LuNi₂O₄ (I4₁/a, tetragonal) was studied in r²SCAN, where its shear modulus equals 82 GPa and its modulus of elasticity equals 217 GPa.